GGA-PBEsol gives Fe_Cu in LaCu3O4 (Pm-3n) (site fraction 1/12) (remark: doubtful) an energy of substitution of -0.84 eV. r²SCAN gives a neutral La vacancy (next to 6 S) in La3SeS2 (P-3m1) (24-atom cell) an average nearest-neighbor outward relaxation at the defect site of 0.051 angstrom and a maximum displacement of a host atom from its unrelaxed position of 0.075 angstrom. SOGGA predicts that Mn_V in Ta2VFe3 (R-3m) (site fraction 1/4) has a mean density of states in a window of roughly ±0.4 eV centred on EF of 1.258 states/eV per atom, a spin polarisation in the vicinity of the Fermi level of -10.18 %, a total magnetic moment per cell of 16.13 Bohr magnetons and a maximum spin magnetic moment on a single atom of 1.544 Bohr magnetons. HSE predicts that a neutral Mn vacancy (next to 7 Co, 6 Mn and 1 Pt) in Mn6Co5Pt (Immm) (24-atom cell) has a mean density of states in a window of roughly ±0.4 eV centred on EF of 0.279 states/eV per atom, a spin polarisation in the vicinity of the Fermi level of -22.90 %, a total magnetic moment per cell of 58.38 Bohr magnetons and a maximum spin magnetic moment on a single atom of 3.720 Bohr magnetons.